First-principles data

formula & system & theory & remark & result \\
\hline
gas-phase ligand substitution of the iridium acetylacetonate complex Ir(acac)(CO)₂ with SiH₂Cl₂ yielding IrH(CO)₂ and SiHCl₂OC(CH₃)(CHC(CH₃)(O)) & acac: acetylacetonate & PW6B95-D3(BJ)//ωB97X-D3(BJ) & not checked against measurements & reaction enthalpy at 298 K 105.9 kJ/mol \\
the gas-phase oxygen transfer RhCl3 + N2O → RhOCl3 + N2 & - & ωB97M-V//ωB97X-D3(BJ) & this method missed its lab check on transition metals' reaction enthalpies; a ground state's spin is unsure & reaction enthalpy at 298 K -90.4 kJ/mol; Gibbs energy of reaction at 100 °C and 1 bar -86.6 kJ/mol; Gibbs energy of reaction at 200 °C and 1 bar -85.9 kJ/mol; Gibbs energy of reaction at 300 °C and 1 bar -85.4 kJ/mol; Gibbs energy of reaction at 400 °C and 1 bar -84.9 kJ/mol \\
the gas-phase reaction Ni(CH2CHCH2)2 → NiH(CH2CHCH2) + CH2CCH2 & - & r2SCAN-D4//PBE0-D3(BJ) & not checked against measurements & reaction enthalpy at 298 K 316.9 kJ/mol \\
gas-phase reaction Al(NHMe)3 → AlH(NHMe)2 + HN=CH2 & - & CCSD(T)//PBE0-D3(BJ) & not checked against measurements & reaction enthalpy at 298 K 174.3 kJ/mol \\
the gas-phase reaction CdMe2 + NH3 → CdMe(NH2) + CH4 & - & CCSD(T)//PBE0-D3(BJ) & not checked against measurements & reaction enthalpy at 298 K -20.0 kJ/mol \\
the gas-phase reaction As(OiPr)3 → AsH(OiPr)2 + Me2CO & - & CCSD(T)//PBE0-D3(BJ) & not checked against measurements & reaction enthalpy at 298 K 97.6 kJ/mol \\
gas-phase oxidative-addition pathway from Co(CO)₃ + H₂O to CoH(OH)(CO)₃ & - & PBE0-D3(BJ)//ωB97X-D3(BJ) & the same calculation in ωB97M-V missed its lab check on transition metals' reaction enthalpies & reaction enthalpy at 298 K 48.9 kJ/mol \\
gas-phase reaction Nb(N(CH3)2)5 → Nb(N(CH3)2)4 + N(CH3)2 & - & ωB97M-V//PBE0-D3(BJ) & not checked against measurements & reaction enthalpy at 298 K 206.7 kJ/mol \\
gas-phase oxidative-addition pathway from Ru(CO)₄ + CH₄ to RuH(CH₃)(CO)₄ & - & PBE0-D3(BJ)//ωB97X-D3(BJ) & the same calculation in ωB97M-V missed its lab check on transition metals' reaction enthalpies & reaction enthalpy at 298 K -17.7 kJ/mol \\
gas-phase oxidative-addition pathway from Mo(CO)₅ + SiH₂Cl₂ to Mo(SiH₂Cl)Cl(CO)₅ & - & r2SCAN-D4//ωB97X-D3(BJ) & the same calculation in ωB97M-V missed its lab check on transition metals' reaction enthalpies & reaction enthalpy at 298 K 5.5 kJ/mol \\
gas-phase reaction RuCpEt(CO)2 + HF → RuEtF(CO)2 + CpH & - & CCSD(T)//PBE0-D3(BJ) & not checked against measurements & reaction enthalpy at 298 K 170.8 kJ/mol \\
gas-phase reaction RhCp(C2H4)2 + H2 → RhH(C2H4)2 + CpH & - & CCSD(T)//PBE0-D3(BJ) & not checked against measurements & reaction enthalpy at 298 K 182.1 kJ/mol \\
gas-phase reaction NbH5 + H2O → NbH4(OH) + H2 & - & ωB97M(2)//PBE0-D3(BJ) & not checked against measurements & reaction enthalpy at 298 K -198.8 kJ/mol \\
bimolecular gas-phase exchange IrH(CO)₄ + SiH₂Cl₂ → IrCl(CO)₄ + SiH₃Cl & - & ωB97M-V//ωB97X-D3(BJ) & not checked against measurements & reaction enthalpy at 298 K 99.1 kJ/mol; Gibbs energy of reaction at 100 °C and 1 bar 100.3 kJ/mol; Gibbs energy of reaction at 200 °C and 1 bar 100.9 kJ/mol; Gibbs energy of reaction at 300 °C and 1 bar 101.4 kJ/mol; Gibbs energy of reaction at 400 °C and 1 bar 102.0 kJ/mol \\
gas-phase formation of GeCl₃OCHO and HCl from GeCl₄ and HCOOH by protonolysis & - & ωB97M-V//ωB97X-D3(BJ) & - & reaction enthalpy at 298 K 31.1 kJ/mol; Gibbs energy of reaction at 100 °C and 1 bar 33.7 kJ/mol; Gibbs energy of reaction at 200 °C and 1 bar 34.6 kJ/mol; Gibbs energy of reaction at 300 °C and 1 bar 35.3 kJ/mol; Gibbs energy of reaction at 400 °C and 1 bar 36.0 kJ/mol \\
gas-phase reaction Al(vinyl)3 → AlH(vinyl)2 + C2H2 & - & CCSD(T)//PBE0-D3(BJ) & not checked against measurements & reaction enthalpy at 298 K 175.9 kJ/mol \\
gas-phase silylation Ru(C2H5)Cp(CO)2 + Si2H6 → Ru(SiH3)Cp(CO)2 + SiH3CH2CH3 & - & ωB97M-V//ωB97X-D3(BJ) & not checked against measurements & reaction enthalpy at 298 K -124.4 kJ/mol; Gibbs energy of reaction at 100 °C and 1 bar -127.8 kJ/mol; Gibbs energy of reaction at 200 °C and 1 bar -128.6 kJ/mol; Gibbs energy of reaction at 300 °C and 1 bar -129.4 kJ/mol; Gibbs energy of reaction at 400 °C and 1 bar -130.2 kJ/mol \\
gas-phase reaction BBr3 → BBr2 + Br & - & CCSD(T)//PBE0-D3(BJ) & not checked against measurements & reaction enthalpy at 298 K 409.3 kJ/mol \\
the gas-phase reaction Al(CH3CH(CH3)O)(N(CH3)2)2 → Al(N(CH3)2)2 + CH3CH(CH3)O & - & CCSD(T)//PBE0-D3(BJ) & not checked against measurements & reaction enthalpy at 298 K 492.7 kJ/mol \\
gas-phase reaction Al(OMe)3 + HF → AlF(OMe)2 + MeOH & - & PBE0-D3(BJ) & not checked against measurements & reaction enthalpy at 298 K -45.4 kJ/mol; reaction entropy at 298 K and 1 bar 28 J/(mol K) \\
gas-phase reaction MoCl4(NCMe)2 + NH3 → MoCl3(NH2)(NCMe)2 + HCl & NCMe: acetonitrile & ωB97M-V//PBE0-D3(BJ) & not checked against measurements & reaction enthalpy at 298 K 34.3 kJ/mol; Gibbs energy of reaction at 298 K and 1 bar 30 kJ/mol; Gibbs energy of reaction at 500 K and 1 bar 27 kJ/mol; Gibbs energy of reaction at 700 K and 1 bar 23 kJ/mol \\
the gas-phase reaction Al(CH3O)(CH3)2 → Al(CH3O)(CH3) + CH3 & - & rev-vdW-DF2//PBE0-D3(BJ) & not checked against measurements & reaction enthalpy at 298 K 326.5 kJ/mol \\
gas-phase reaction AlH2(Me-amd) → AlH2 + Me-amd & Me-amd: N,N'-dimethylacetamidinate & ωB97M-V//PBE0-D3(BJ) & not checked against measurements & reaction enthalpy at 298 K 506.5 kJ/mol \\
gas-phase reaction Ti(nPr)Cl3 → TiHCl3 + propene & - & CCSD(T)//PBE0-D3(BJ) & not checked against measurements & reaction enthalpy at 298 K 140.5 kJ/mol \\